1. orthorhombic BaSrCoF₆ (Aea2, #41): PBE+U largest atomic spin magnetic moment 2.780 μB
2. AlN (F-43m): rVV10 heat of formation -1.52 eV atom⁻¹; vs experiment: AlN (P63mc): formation enthalpy -76.1 kcal/mol (298 K, dissociation pressure)